[the study of adsorption in HSE06+D4 (starting from r2SCAN+rVV10's structures)] chalcopyrite BeGeP₂, (110) surface plane: H adsorption energy (HSE06+D4) = -0.56 eV
[the study of adsorption in HSE06+D4 (starting from r2SCAN+rVV10's structures)] Ag₂HgGeSeS₃ (space group Cm), (010) surface plane (remark: at this coverage): H adsorption energy (HSE06+D4) = 0.77 eV
[the study of adsorption in HSE06+D4 (starting from r2SCAN+rVV10's structures)] Al₂GeS (space group I4̄2d), (102) surface plane, slab: large: H adsorption energy (HSE06+D4) = -0.43 eV
[the study of adsorption in HSE06+D4 (starting from r2SCAN's structures)] sodium monoxide (space group Fm3̄m), (111) surface plane (remark: at this coverage): H adsorption energy (HSE06+D4) = -0.36 eV
[the study of adsorption in HSE06+D4 (starting from r2SCAN's structures)] Zn₃SeS₂ (space group Cc), (010) surface plane: H adsorption energy (HSE06+D4) = 1.82 eV
[the study of adsorption in HSE06+D4 (starting from r2SCAN's structures)] NaRh₄As₃ (space group P4/mmm), (102) surface plane: H adsorption energy (HSE06+D4) = -0.239 eV
[the study of adsorption in HSE06+D4 (starting from r2SCAN's structures)] Hf₄BN₂ (space group C2/m), (311̄) surface plane: H adsorption energy (HSE06+D4) = -0.986 eV
[the study of adsorption in HSE06+D4 (starting from r2SCAN's structures)] Zr5Sn3N (space group P63/mcm), (10-10) surface: H adsorption energy (HSE06+D4) = -0.917 eV